DFT results

crystal	symmetry	system	method	remark	isotropic ²⁷Al hyperfine coupling a [MHz]	axial ²⁷Al hyperfine coupling b (A∥ = a + 2b) [MHz]
α-Al2O3	-	W_i defect, charge +1, spin 1/2, about Ci symmetry, nucleus: Al with 6 O at 1.83 to 1.98 Å, 3.69 Å from the atom with the most spin, mean of 2 alike	HSE06	the isotropic part lacks core polarization	3.57	0.55
wurtzite AlN	P63mc	interstitial C, charge +1, spin 1/2, about Cs symmetry, nucleus: Al with 4 N at 1.85 to 1.91 Å, 1.91 Å from the atom with the most spin	r²SCAN on HSE06 geometries	the isotropic part lacks core polarization	-6.24	-0.70